Computed values

Interstitial H in Mg4Ni (I4/m) was studied in r2SCAN, where its binding energy Eb of one inserted H atom equals 0.22 eV, its volume change on inserting one H atom equals 2.3 Å^3 and its change in the cell's net magnetic moment due to a single hydrogen interstitial equals 0.00 μB.

a NiSb3(100) slab (Im-3) was studied in BEEF-vdW, on RPBE's structures, where its BEEF-vdW carbon adsorption energy E_ads equals 3.46 eV, its BEEF-vdW adsorption energy of CH3 equals 0.52 eV and its ΔΔE_ads(C − CH3) from DFT with BEEF-vdW equals 2.94 eV.

Within r2SCAN, K3SiTe3 (C2/m) is found to have a density ρ of 3.32 g cm⁻³, an E_hull (compound itself excluded from the hull) of -83 meV atom⁻¹ and an E_coh of 2.99 eV atom⁻¹. Experimentally, it has a density of 3.37 g/cm³ (monoclinic, calculated from X-ray cell).

Within r2SCAN, a Cu3S3Tl(110) slab (Pm-3n) is found to have a work function of 4.8 eV.

Within r2SCANh, Hg3Mg8S12Sn (P1) is found to have a calculated minimum vertical gap between the valence and conduction bands of 2.11 eV, a calculated band gap including spin-orbit coupling of 1.79 eV, a density ρ of 3.75 g cm⁻³ and an E_hull (compound itself excluded from the hull) of 73 meV atom⁻¹.

Within RPBE, the (100) surface of Sr4Os6O19 (I23) is found to have an energy of oxygen adsorption with the revised Perdew–Burke–Ernzerhof (RPBE) functional of 0.40 eV, an energy of chlorine adsorption with the revised Perdew–Burke–Ernzerhof (RPBE) functional of -1.12 eV and an oxygen adsorption energy minus chlorine adsorption energy calculated with the RPBE functional of 1.51 eV.

Within r2SCAN, CaGaN (P4/nmm) is found to have an E_form of -0.9 eV atom⁻¹.

Cu2EuLiP2 (P-3m1) was studied in r2SCAN, where its atomic volume equals 16 Å3/atom.